Formula & Case & Functional & Bond length N-Ge (at the defect) [Å] \\
\hline
cubic yttrium oxide & Ge–N defect pair (Ge_Y–N_O), defect charge +1, C1 point symmetry & PBEsol at r2SCAN's lattice & 1.865 \\